Simulation summary

[r²SCAN] H at an interstitial site in amorphous In-Ga-Zn oxide (In:Ga:Zn = 10:1:1 at. ratio), mean across sites (remark: a learned potential made the glass; not checked against measurements; some of its traps are shallow in r2SCAN, and may ionise in a larger cell): energy of a hydroxyl with two nearby trapped electrons relative to the hydride in charge state -1 = -0.31 eV
[HSE06] interstitial H in amorphous In-Zn oxide (In:Zn = 1:5), mean over sites (remark: a learned potential made the glass; not checked against measurements; some of its traps are shallow in r2SCAN, and may ionise in a larger cell): energy of a hydroxyl with two nearby trapped electrons relative to the hydride in charge state -1 = -0.16 eV